Calculated properties

formula; system; method; remark; result
gaseous iPr; name: isopropyl radical; binary-encounter-Bethe (BEB) theory on G0W0 levels//ωB97X-D3(BJ); this method missed its lab check; σ_max (total electron-impact ionization) 9.06 Å²
CH3-terminated Si(111) (one CH3 per surface Si atom); "surface Si atom (bonded to C and 2 Si, and to O of the adsorbate; 1.8 Å below the adsorbate-free surface's top heavy atom; one of 2 alike) beside reacted RuO4 (split into HORu (with H from the slab, on C) and 3 × O (on Si)), surface coverage 0.87 nm⁻²"; PBEsol ΔSCF on r2SCAN+rVV10 geometries; "its lab check passed, but had no case like this; other products may be lower"; "Si 2p3/2 BE (vs. E_vac of the adsorbate-free surface, one-point calibration to experiment) 103.82 eV; Si 2p3/2 relative binding energy (substrate line set to zero) 0.62 eV"
theta-Al2O3; Ga(Al)–V(O) complex, ground-state configuration in each charge state; DD-r2SCAN; not checked against measurements; "V_rel (q = -1, EF = VBM) 2.4 Å3; relaxation volume of the defect with charge -1, electron chemical potential at the CBM -4.8 Å3"
α-cristobalite SiO2(101) surface with 4.9 single silanol groups per nm²; band of the Si-O stretch of O bonded to Ir and Si (one mode per cell) at the reacting site after the step O-H* + Ir(MeCp)(chd) → O-Ir(chd)* + MeCpH (chd = 1,3-cyclohexadiene), slab model with a cell area of 1.6 nm²; DFT-PBEsol; the product may have lower forms; avg. bond length (stretching bonds) 1.632 Å